Calculated properties

## orthorhombic Nb12IrAl3 (space group Pmmm)
r2SCAN results
lightness in the CIE L*a*b* color space: 84
CIE a*: 0.00
CIE b*: 4
chroma C*: 4

## tetragonal CuAl2S4 (space group I-42m)
r2SCAN results
lightness in the CIE L*a*b* color space: 37
CIE a*: -2
CIE b*: -9
chroma C*: 9

## orthorhombic Nb12Ga3Sn (space group Pmmm)
r2SCAN results
lightness in the CIE L*a*b* color space: 80
CIE a*: 1
CIE b*: 3
chroma C*: 3

## orthorhombic ScMg4Zr (space group Pmmm)
r2SCAN results
lightness in the CIE L*a*b* color space: 85
CIE a*: -1
CIE b*: 9
chroma C*: 9

## tetragonal Ag2InSn (space group P4/mmm)
r2SCAN results
lightness in the CIE L*a*b* color space: 88
CIE a*: 4
CIE b*: 0.00
chroma C*: 4

## orthorhombic CaAgAu2 (space group Cmcm)
r2SCAN results
lightness in the CIE L*a*b* color space: 90
CIE a*: -2
CIE b*: 6
chroma C*: 7

## orthorhombic La7In3N2 (space group Cmmm)
r2SCAN results
lightness in the CIE L*a*b* color space: 79
CIE a*: 1
CIE b*: 8
chroma C*: 8

## trigonal PtCuGa (space group P3m1)
r2SCAN results
lightness in the CIE L*a*b* color space: 79
CIE a*: 4
CIE b*: 4
chroma C*: 6

## tetragonal Mg3Rh2 (space group I4/mmm)
r2SCAN results
lightness in the CIE L*a*b* color space: 78
CIE a*: 1
CIE b*: 3
chroma C*: 3

## orthorhombic Y6Pt2Zn (space group Immm)
r2SCAN results
lightness in the CIE L*a*b* color space: 78
CIE a*: 1
CIE b*: 2
chroma C*: 2

## HfTiZn (space group I4mm)
r2SCAN results
lightness in the CIE L*a*b* color space: 80
CIE a*: -2
CIE b*: 3
chroma C*: 4

## orthorhombic La4Sb2TeS (space group Imma)
r²SCAN+rVV10 results
lightness in the CIE L*a*b* color space: 62
CIE a*: -1
CIE b*: -3
chroma C*: 3

## CsCl-type LaTl
r2SCAN results
lightness in the CIE L*a*b* color space: 83
CIE a*: -3
CIE b*: 8
chroma C*: 9

## CaPd6Sb (space group P4/mmm)
r2SCAN results
lightness in the CIE L*a*b* color space: 81
CIE a*: 0.00
CIE b*: 3
chroma C*: 3

## tetragonal MgZn2Ga2 (space group I4/mmm)
r2SCAN results
lightness in the CIE L*a*b* color space: 88
CIE a*: -1
CIE b*: -4
chroma C*: 4

## orthorhombic Ca2MgAg (space group Amm2)
r2SCAN results
lightness in the CIE L*a*b* color space: 91
CIE a*: 0.00
CIE b*: 3
chroma C*: 3

## La6Ru2PdBr3 (space group C2/m)
r²SCAN+rVV10 results
lightness in the CIE L*a*b* color space: 67
CIE a*: 5
CIE b*: -3
chroma C*: 6

## cubic Au4Al (space group P213)
r2SCAN results
lightness in the CIE L*a*b* color space: 86
CIE a*: 0.00
CIE b*: 2
chroma C*: 2

## NiAu5Zn6 (space group Immm)
r2SCAN results
lightness in the CIE L*a*b* color space: 82
CIE a*: 7
CIE b*: 0.00
chroma C*: 7

## CaPt4Si12 (space group Im-3)
r2SCAN results
lightness in the CIE L*a*b* color space: 72
CIE a*: 2
CIE b*: 0.00
chroma C*: 2

## monoclinic Ba2Rh2Sb (space group C2/c)
r²SCAN+rVV10 results
lightness in the CIE L*a*b* color space: 76
CIE a*: -1
CIE b*: 5
chroma C*: 5

## hexagonal Mg5In (space group P-62m)
r2SCAN results
lightness in the CIE L*a*b* color space: 96
CIE a*: 0.00
CIE b*: 0.00
chroma C*: 0.00

## tetragonal ScMgHf2N (space group P4/mmm)
r2SCAN results
lightness in the CIE L*a*b* color space: 75
CIE a*: -1
CIE b*: -4
chroma C*: 5

## B2 IrGa
r2SCAN results
lightness in the CIE L*a*b* color space: 74
CIE a*: 2
CIE b*: 1
chroma C*: 2

## Tb5Si3B (space group P63/mcm)
r2SCAN results
lightness in the CIE L*a*b* color space: 73
CIE a*: 0.00
CIE b*: 1
chroma C*: 1

## orthorhombic Ta3Nb2W (space group Imma)
r2SCAN results
lightness in the CIE L*a*b* color space: 74
CIE a*: 3
CIE b*: -2
chroma C*: 3

## tetragonal CuInGa (space group P42/mmc)
r2SCAN results
lightness in the CIE L*a*b* color space: 90
CIE a*: 0.00
CIE b*: -2
chroma C*: 2

## cubic ScFe4Ru (space group F-43m)
r2SCAN results
lightness in the CIE L*a*b* color space: 82
CIE a*: 4
CIE b*: 6
chroma C*: 7

## Ti2InN MAX phase
r2SCAN results
lightness in the CIE L*a*b* color space: 79
CIE a*: -3
CIE b*: 4
chroma C*: 5

## tetragonal La2CuZn3Al4 (space group P-4m2)
r2SCAN results
lightness in the CIE L*a*b* color space: 79
CIE a*: 0.00
CIE b*: 0.00
chroma C*: 0.00

## tetragonal ZrNb4Mn5 (space group P4/mmm)
r2SCAN results
lightness in the CIE L*a*b* color space: 80
CIE a*: 1
CIE b*: -1
chroma C*: 1

## tetragonal BaPd2SbP (space group I4/mmm)
r2SCAN results
lightness in the CIE L*a*b* color space: 69
CIE a*: 3
CIE b*: 4
chroma C*: 5